MACE-MPA-0+D3(BJ) (machine-learned potential) gives BaSrOTe [Pma2] (2 + 2 superlattice) a bulk modulus of 37 GPa.